1. Na2NiVF7 (Imma): r²SCAN+rVV10 (remark: not the ground state) maximum local spin moment 1.753 Bohr magnetons